First-principles data

one B atom on free-standing monolayer 1H-WS2 with two S vacancies, one in each face and as close as they can be by HSE06-D3(BJ) on r²SCAN+rVV10 geometries (remark: r2SCAN+rVV10 missed the one such barrier measured; bonds of the sheet break open; partly strain, at r2SCAN+rVV10's lattice constant) => TS energy for crossing the sheet (free-atom reference) -4.95 eV, penetration TS energy referenced to an adatom on the defect-free sheet -2.80 eV
isolated Ca atom on a suspended pristine 1T-ZrS₂ monolayer by r²SCAN+rVV10 (remark: this method missed its lab check; may not be converged) => E_TS − E_free atom for penetration through the sheet 0.67 eV, transition-state energy for passing through the sheet, relative to bulk Ca 2.90 eV
one Hf atom on a free-standing 1H-MoTe₂ monolayer with a top-bottom Te vacancy pair at the closest possible separation by r²SCAN+rVV10 (remark: this method missed its lab check; the saddle is unconfirmed) => E_TS − E_free atom for penetration through the sheet -5.44 eV, transition-state energy for passing through the sheet, relative to bulk Hf 1.25 eV, energy of the penetration transition state referenced to the adatom on the pristine sheet -3.29 eV
one N atom on a free-standing trigonal-prismatic (1H) WS₂ monolayer with one missing S in each face at the closest possible spacing by RPBE-D3(0) on r²SCAN+rVV10 geometries (remark: r2SCAN+rVV10 missed the one such barrier measured; bonds of the sheet break open; partly strain, at r2SCAN+rVV10's lattice constant) => TS energy for crossing the sheet (free-atom reference) -5.82 eV, E_TS for penetration relative to ½ N₂ -0.79 eV, penetration TS energy referenced to an adatom on the defect-free sheet -4.58 eV
single Ga atom on freestanding 1T-ZrS₂ monolayer with two S vacancies at nearest sites on opposite faces by RPBE on r²SCAN+rVV10 geometries (remark: the same calculation in r2SCAN+rVV10 missed its lab check; may not be converged; the empty opening is metastable) => E_TS − E_free atom for penetration through the sheet -1.00 eV, energy of the penetration transition state referenced to the adatom on the pristine sheet 1.07 eV
one F atom on a free-standing trigonal-prismatic (1H) WS₂ monolayer with one missing S in each face at the closest possible spacing by RPBE-D3(0) on r²SCAN+rVV10 geometries (remark: r2SCAN+rVV10 missed the one such barrier measured; bonds of the sheet break open; partly strain, at r2SCAN+rVV10's lattice constant) => TS energy for crossing the sheet (free-atom reference) -0.44 eV, E_TS for penetration relative to ½ F₂ 0.54 eV, penetration TS energy referenced to an adatom on the defect-free sheet 0.96 eV
single Hf atom on freestanding 1T-HfS₂ monolayer with two S vacancies at nearest sites on opposite faces by HSE06+rVV10 on r²SCAN+rVV10 geometries (remark: the same calculation in r2SCAN+rVV10 missed its lab check) => E_TS − E_free atom for penetration through the sheet -3.67 eV, energy of the penetration transition state referenced to the adatom on the pristine sheet 1.00 eV
one F atom on a suspended h-BN monolayer with a six-atom vacancy formed by removing one ring by rev-vdW-DF2 on r²SCAN+rVV10 geometries (remark: r2SCAN+rVV10 missed the one such barrier measured; the top is no saddle, but the path's highest minimum; partly strain, at r2SCAN+rVV10's lattice constant) => TS energy for crossing the sheet (free-atom reference) -5.77 eV, E_TS for penetration relative to ½ F₂ -4.60 eV, penetration TS energy referenced to an adatom on the defect-free sheet -3.69 eV